HSE06 predicts that the Be_Si defect in 3C-SiC (M_tot = 1 μ_B at q = -1, M_tot = 0 μ_B at q = -2) (remark: such barriers missed their lab check, and real ones can be far lower) has a classical barrier for electron capture at charge state -1 (configuration-coordinate diagram) of 0.02 eV, a Marcus barrier for electron capture in charge state -1 of 0.05 eV and a Marcus activation energy for hole capture by the defect in charge state -2 of 0.13 eV.

HSE06 predicts that Co on Ti's site in rutile TiO2 (P42/mnm) (net spin 2 μB at charge +1 and 1 μB at charge 0) (remark: one charge is never the lowest (negative U); the same atoms are lower as another defect; a real capture probably passes through an excited state; depends on the cell's size; the host also self-traps holes; from an extrapolated curve; such barriers missed their lab check, and real ones can be far lower) has a classical h⁺ capture barrier (CCD curve crossing, q_initial = 0) of 0.12 eV and a Marcus activation energy for hole capture by the defect in charge state 0 of 0.10 eV.

r²SCAN gives a Pt_Si-Se_Si pair in c-Si (M_tot = 1 μ_B at q = +1, M_tot = 2 μ_B at q = 0) (remark: the spin is unsure; from an extrapolated curve; such barriers missed their lab check, and real ones can be far lower) a classical barrier for electron capture at charge state +1 (configuration-coordinate diagram) of 0.12 eV and a classical h⁺ capture barrier (CCD curve crossing, q_initial = 0) of 1.05 eV.

HISS predicts that the N_O defect in rutile GeO₂ (M_tot = 1 μ_B at q = 0, M_tot = 0 μ_B at q = -1) (remark: such barriers missed their lab check, and real ones can be far lower) has a classical barrier for electron capture at charge state 0 (configuration-coordinate diagram) of 0.13 eV, a Marcus barrier for electron capture in charge state 0 of 0.12 eV, a classical h⁺ capture barrier (CCD curve crossing, q_initial = -1) of 0.57 eV and a Marcus activation energy for hole capture by the defect in charge state -1 of 0.54 eV.

HSE06 predicts that a Ba_Hf-Hᵢ pair in monoclinic HfO₂ (M_tot = 0 μ_B at q = +1, M_tot = 1 μ_B at q = 0) (remark: one charge is never the lowest (negative U); from an extrapolated curve; such barriers missed their lab check, and real ones can be far lower) has a classical barrier for electron capture at charge state +1 (configuration-coordinate diagram) of 0.01 eV and a Marcus barrier for electron capture in charge state +1 of 0.07 eV.

HISS predicts that the K_Al defect in 2H-AlN (M_tot = 1 μ_B at q = -1, M_tot = 0 μ_B at q = -2) (remark: such barriers missed their lab check, and real ones can be far lower) has a classical barrier for electron capture at charge state -1 (configuration-coordinate diagram) of 2.20 eV, a Marcus barrier for electron capture in charge state -1 of 2.26 eV and a Marcus activation energy for hole capture by the defect in charge state -2 of 0.74 eV.

HISS predicts that S on O's site next to Sn on Si's site in alpha-quartz SiO2 (P3221) (net spin 1 μB at charge +3 and 0 μB at charge +2, in a metastable form at charge +2) (remark: it has rearranged away from the named sites; one charge is never the lowest (negative U); an unsure charge correction; such barriers missed their lab check, and real ones can be far lower) has a classical h⁺ capture barrier (CCD curve crossing, q_initial = +2) of 0.06 eV and a Marcus activation energy for hole capture by the defect in charge state +2 of 0.06 eV.

HSE06 predicts that Mg on Zn's site next to a vacancy of O in wurtzite ZnO (P63mc) (net spin 1 μB at charge +1 and 0 μB at charge 0) (remark: one charge is never the lowest (negative U); the pair isn't bound at some charges; such barriers missed their lab check, and real ones can be far lower) has a classical barrier for electron capture at charge state +1 (configuration-coordinate diagram) of 0.00 eV, a Marcus barrier for electron capture in charge state +1 of 0.00 eV and a Marcus activation energy for hole capture by the defect in charge state 0 of 0.04 eV.